| Compound | System | Method | Remark | Energy of the initial structure minus the summed energies of a lone neutral dangling bond, a gas-phase H2 molecule and a hole at the GaN VB maximum [eV] | Activated-complex energy relative to an isolated uncharged dangling bond, H2 in vacuum and a hole at the GaN valence-band top [eV] | Energy of the reaction end point, taking the isolated charge-neutral dangling bond plus H2(g) plus a hole at the GaN VBM as zero [eV] |
|---|---|---|---|---|---|---|
| N3≡Ga• dangling bond near the SiO2/GaN(1-100) interface | 0.7 Å into the GaN from interface 1, total charge +1, reaction: Ga-H + H on an anion → bare Ga + H2 | hybrid DFT (HSE06) | one path at one site in one model; the H2 is bound to the site; not checked against measurements | -3.06 | -2.79 | -2.84 |